With r2SCAN+rVV10, we obtain for Sr$_2$ZnTe$_3$ (Pnma) a calculated E$_g$^dir of 1.79 eV and a calculated energy gap including spin-orbit interaction of 1.57 eV.
With HSE06 hybrid DFT, we obtain for Li$_6$NI$_2$Br (I4/m) a calculated E$_g$^dir of 3.67 eV, a calculated energy gap including spin-orbit interaction of 3.53 eV and a calculated smallest same-k valence-to-conduction gap with SOC of 3.60 eV.
With HSE06 hybrid DFT, we obtain for MnTiVSe$_4$ (Cm) a calculated E$_g$^dir of 1.04 eV.
Calculations on HfRuZn$_4$ (F$\bar{4}$3m) with HSE06 hybrid DFT yield a calculated E$_g$^dir of 0.63 eV, a calculated energy gap including spin-orbit interaction of 0.55 eV and a calculated smallest same-k valence-to-conduction gap with SOC of 0.55 eV.